Computed values

With rev-vdW-DF2, we obtain for the reaction Si2Cl6* → SiCl2SiCl3* + Cl* on Si-terminated PtSi(011) (axes b < a < c) precovered with 3.8 CH3 per nm² (surface cell area 1.58 nm²) (remark: DFT didn't follow the whole path) a length of the breaking Si-Cl bond in the transition state of 2.10 angstrom, a magnitude of the TS imaginary frequency with the slab atoms held fixed of 61 cm⁻¹, a q$_{Bader}$(ads) at the TS of -0.31 e and a zero-point vibrational energy correction to the forward reaction barrier of -0.02 eV.
Calculations on Cl elimination from adsorbed cyclo[C(CH$_{2}$CH$_{3}$)(SiCl$_{2}$)CHCHCHCH] to cyclo[C(CH$_{2}$CH$_{3}$)(SiCl)CHCHCHCH]* and Cl* on the NiSi(010) surface terminated by both Ni and Si (axes b < a < c) with rev-vdW-DF2 (remark: the saddle has no imaginary mode on a rigid slab) yield a length of the breaking Si-Cl bond in the transition state of 2.69 angstrom, a q$_{Bader}$(ads) at the TS of -1.57 e and a zero-point vibrational energy correction to the forward reaction barrier of -0.02 eV.